First-principles data

| Crystal | Space group | Theory | Average Te 3d5/2 binding energy (core-hole method) [eV] | ΔEB of Te 3d5/2 (max − min over sites) [eV] |
|---|---|---|---|---|
| Cu₂Te₃ | No. 12 | r2SCAN, with a core hole | 572.57 | 0.45 |